Simulation summary

Crystal  Functional  Ge-Cl distance (reacting bond in the first reactant) [Å]  Ge-Cl Mayer bond order (reacting bond in the first reactant)  Hirshfeld charge on the Ge in the first reactant [e]  H-O distance (reacting bond in the second reactant) [Å]  H-O Mayer bond order (reacting bond in the second reactant)
gas-phase proton-transfer reaction GeCl₄ + CH₃C(O)OH → GeCl₃OC(CH₃)(O) + HCl  ωB97X-D3(BJ)  2.11  1.12  0.42  0.97  0.95